Relaxed structures from a DFT study of CH3Br adsorbed on Si-terminated ZrSi2(021) (axes c < a < b)

They can include metastable forms and reference structures, such as a clean host or a free molecule. Learned potentials proposed many of the starting structures, and made any amorphous part.

A slab (BrCH3Si36Zr18), relaxed in rev-vdW-DF2 with the first 30 atoms held:
59
Lattice="9.9472 0 0 -3.7619 9.2084 0 0 0 25" pbc="T T F"
Si 2.498 0.55 6
Si 4.559 3.619 6
Si 6.621 6.689 6
Si 7.399 1.712 6.352
Si -0.487 4.781 6.352
Si 1.575 7.851 6.352
Zr 9.669 0.187 7.045
Zr 1.783 3.256 7.045
Zr 3.845 6.326 7.045
Zr 4.782 1.242 7.301
Zr 6.844 4.311 7.301
Zr -1.041 7.381 7.301
Si -0.833 2.787 7.994
Si 1.229 5.856 7.994
Si 3.291 8.926 7.994
Si 2.007 0.879 8.345
Si 4.068 3.949 8.345
Si 6.13 7.018 8.345
Si 5.917 2.707 9.291
Si -1.969 5.777 9.291
Si 0.093 8.846 9.291
Si 8.756 0.8 9.642
Si 0.871 3.869 9.642
Si 2.932 6.939 9.642
Zr 3.141 2.345 10.335
Zr 5.202 5.414 10.335
Zr -2.683 8.484 10.335
Zr 6.14 0.33 10.591
Zr 8.202 3.4 10.591
Zr 0.316 6.469 10.591
Si 0.517 1.886 11.277
Si 2.573 4.947 11.277
Si 4.633 8.024 11.3
Si 5.4 3.046 11.657
Si -2.485 6.124 11.652
Si -0.416 9.196 11.657
Si 7.232 1.81 12.599
Si -0.66 4.897 12.586
Si 1.422 7.968 12.599
Si 2.269 2.93 13.018
Si 4.307 6.003 12.999
Si -3.567 9.09 12.999
Zr 4.572 1.383 13.647
Zr 6.621 4.461 13.616
Zr -1.264 7.531 13.616
Zr -0.389 2.499 13.863
Zr 1.663 5.554 13.863
Zr 3.744 8.621 13.993
Si 6.017 7.094 14.426
Si 1.811 1.002 14.542
Si 3.881 4.083 14.542
Si 7.018 2.01 14.924
Si -0.863 5.034 14.921
Si 1.155 8.091 14.924
Br 4.354 8.215 16.769
H 6.84 0.962 17.795
H 2.065 8.666 17.801
C 3.046 9.1 18.017
H 3.394 8.869 19.027

A slab (BrCH3Si36Zr18), relaxed in rev-vdW-DF2 with the first 30 atoms held:
59
Lattice="9.9472 0 0 -3.7619 9.2084 0 0 0 25" pbc="T T F"
Si 2.498 0.55 6
Si 4.559 3.619 6
Si 6.621 6.689 6
Si 7.399 1.712 6.352
Si -0.487 4.781 6.352
Si 1.575 7.851 6.352
Zr 9.669 0.187 7.045
Zr 1.783 3.256 7.045
Zr 3.845 6.326 7.045
Zr 4.782 1.242 7.301
Zr 6.844 4.311 7.301
Zr -1.041 7.381 7.301
Si -0.833 2.787 7.994
Si 1.229 5.856 7.994
Si 3.291 8.926 7.994
Si 2.007 0.879 8.345
Si 4.068 3.949 8.345
Si 6.13 7.018 8.345
Si 5.917 2.707 9.291
Si -1.969 5.777 9.291
Si 0.093 8.846 9.291
Si 8.756 0.8 9.642
Si 0.871 3.869 9.642
Si 2.932 6.939 9.642
Zr 3.141 2.345 10.335
Zr 5.202 5.414 10.335
Zr -2.683 8.484 10.335
Zr 6.14 0.33 10.591
Zr 8.202 3.4 10.591
Zr 0.316 6.469 10.591
Si 0.517 1.886 11.277
Si 2.573 4.947 11.277
Si 4.633 8.024 11.3
Si 5.4 3.046 11.657
Si -2.485 6.123 11.652
Si -0.416 9.196 11.657
Si 7.233 1.81 12.599
Si -0.66 4.897 12.586
Si 1.422 7.968 12.599
Si 2.269 2.93 13.018
Si 4.307 6.003 12.999
Si -3.567 9.09 12.999
Zr 4.572 1.383 13.647
Zr 6.621 4.461 13.616
Zr -1.264 7.531 13.616
Zr -0.389 2.499 13.863
Zr 1.663 5.554 13.863
Zr 3.743 8.621 13.993
Si 6.017 7.094 14.426
Si 1.811 1.002 14.542
Si 3.881 4.083 14.542
Si 7.018 2.01 14.925
Si -0.863 5.034 14.921
Si 1.155 8.091 14.924
Br 4.351 8.209 16.769
H 6.84 0.952 17.808
H 2.058 8.661 17.792
C 3.039 9.088 18.019
H 3.381 8.845 19.028

A slab (BrCH3Si36Zr18), relaxed in rev-vdW-DF2 with the first 30 atoms held:
59
Lattice="9.9472 0 0 -3.7619 9.2084 0 0 0 25" pbc="T T F"
Si 2.498 0.55 6
Si 4.559 3.619 6
Si 6.621 6.689 6
Si 7.399 1.712 6.352
Si -0.487 4.781 6.352
Si 1.575 7.851 6.352
Zr 9.669 0.187 7.045
Zr 1.783 3.256 7.045
Zr 3.845 6.326 7.045
Zr 4.782 1.242 7.301
Zr 6.844 4.311 7.301
Zr -1.041 7.381 7.301
Si -0.833 2.787 7.994
Si 1.229 5.856 7.994
Si 3.291 8.926 7.994
Si 2.007 0.879 8.345
Si 4.068 3.949 8.345
Si 6.13 7.018 8.345
Si 5.917 2.707 9.291
Si -1.969 5.777 9.291
Si 0.093 8.846 9.291
Si 8.756 0.8 9.642
Si 0.871 3.869 9.642
Si 2.932 6.939 9.642
Zr 3.141 2.345 10.335
Zr 5.202 5.414 10.335
Zr -2.683 8.484 10.335
Zr 6.14 0.33 10.591
Zr 8.202 3.4 10.591
Zr 0.316 6.469 10.591
Si 0.51 1.884 11.299
Si 2.579 4.955 11.275
Si 4.634 8.017 11.277
Si 5.408 3.058 11.66
Si -2.485 6.116 11.659
Si -0.428 9.195 11.655
Si 7.245 1.828 12.601
Si -0.654 4.882 12.596
Si 1.398 7.968 12.588
Si 2.256 2.958 12.992
Si 4.329 6 13.021
Si -3.584 9.073 12.998
Zr 4.553 1.392 13.619
Zr -1.268 7.532 13.623
Zr 6.634 4.456 13.652
Zr 1.668 5.567 13.857
Zr 3.721 8.624 13.863
Zr -0.387 2.482 13.975
Si 1.885 0.972 14.413
Si 3.865 4.068 14.54
Si 5.942 7.157 14.541
Si 6.962 1.96 14.928
Si -0.863 5.068 14.927
Si 1.197 8.101 14.925
Br -0.385 2.064 16.911
H 2.119 2.092 17.223
H 1.432 3.762 17.337
C 1.332 2.72 17.654
H 1.256 2.615 18.739

A slab (BrCH3Si36Zr18), relaxed in rev-vdW-DF2 with the first 30 atoms held:
59
Lattice="9.9472 0 0 -3.7619 9.2084 0 0 0 25" pbc="T T F"
Si 2.498 0.55 6
Si 4.559 3.619 6
Si 6.621 6.689 6
Si 7.399 1.712 6.352
Si -0.487 4.781 6.352
Si 1.575 7.851 6.352
Zr 9.669 0.187 7.045
Zr 1.783 3.256 7.045
Zr 3.845 6.326 7.045
Zr 4.782 1.242 7.301
Zr 6.844 4.311 7.301
Zr -1.041 7.381 7.301
Si -0.833 2.787 7.994
Si 1.229 5.856 7.994
Si 3.291 8.926 7.994
Si 2.007 0.879 8.345
Si 4.068 3.949 8.345
Si 6.13 7.018 8.345
Si 5.917 2.707 9.291
Si -1.969 5.777 9.291
Si 0.093 8.846 9.291
Si 8.756 0.8 9.642
Si 0.871 3.869 9.642
Si 2.932 6.939 9.642
Zr 3.141 2.345 10.335
Zr 5.202 5.414 10.335
Zr -2.683 8.484 10.335
Zr 6.14 0.33 10.591
Zr 8.202 3.4 10.591
Zr 0.316 6.469 10.591
Si 0.512 1.882 11.267
Si 2.581 4.955 11.276
Si 4.635 8.011 11.278
Si 5.394 3.079 11.686
Si 7.437 6.119 11.684
Si -0.428 9.196 11.658
Si 7.217 1.84 12.593
Si -0.674 4.902 12.593
Si 1.397 7.97 12.591
Si -3.573 9.11 12.95
Si 2.236 2.929 12.964
Si 4.339 5.998 13.052
Zr 4.553 1.394 13.64
Zr -1.276 7.54 13.641
Zr 6.625 4.458 13.747
Zr 1.669 5.564 13.847
Zr -0.401 2.497 13.871
Zr 3.727 8.63 13.857
Si 1.808 1.002 14.51
Si 3.803 4.007 14.507
Si 5.984 7.258 14.51
Si 7.028 1.928 14.93
Si -0.824 5.041 14.925
Si 1.201 8.098 14.929
Br 5.848 4.787 16.75
H -2.411 6.586 17.298
C 7.274 5.664 17.825
H -1.835 4.964 17.882
H 6.826 5.859 18.804
